{"compound": "CuCo2(CN)3", "space_group": "Cmc21, #36", "method": "r2SCAN", "volume [Å³/atom]": 11}
{"compound": "BiCdO2I", "space_group": "Cmcm", "method": "r²SCAN+D4", "volume [Å³/atom]": 21}
{"compound": "yttrium diselenide (YSe2)", "space_group": "P21/c, #14", "method": "r2SCAN", "volume [Å³/atom]": 23}
{"compound": "BaIr2B2C", "space_group": "I4/mmm, #139", "method": "r2SCAN", "volume [Å³/atom]": 14}
{"compound": "ScGaI6", "space_group": "R3, #146", "method": "r²SCAN+rVV10", "volume [Å³/atom]": 37}
{"compound": "B6P", "space_group": "R-3m", "method": "r²SCAN+rVV10", "volume [Å³/atom]": 9}
{"compound": "Hf4Os2Ir5Si6", "space_group": "I4/mmm", "method": "r2SCAN", "volume [Å³/atom]": 15}
{"compound": "Mg13Pb6", "space_group": "P-3m1", "method": "r2SCAN", "volume [Å³/atom]": 26}
{"compound": "CrSCl", "space_group": "P-3", "method": "r²SCAN+rVV10", "volume [Å³/atom]": 19}
{"compound": "Na2ZnTiO4", "space_group": "P1, #1", "method": "r2SCAN", "volume [Å³/atom]": 14}
{"compound": "Pb2TiTcO6", "space_group": "Pc", "method": "r2SCAN", "volume [Å³/atom]": 13}
{"compound": "LiCdGe", "space_group": "P-6m2, #187", "method": "r2SCAN", "volume [Å³/atom]": 19}